When a Zn atom (bonded to 4 O; 3.59 Å from the defect) at interstitial H (charge -1; as H on metal; nearest metals In at 1.7 Å, In at 3.0 Å, Ga at 3.2 Å, In at 3.3 Å and Zn at 3.6 Å) in low-density amorphous structure of InGaZnO$_4$ at 4.75 grams per cubic centimetre is calculated with LAK on r2SCAN geometries (remark: such values missed their lab check; a learned potential made the glass; usually not the lowest form at this charge), the ⁶⁷Zn quadrupole coupling constant (C_Q) is -16.9 MHz.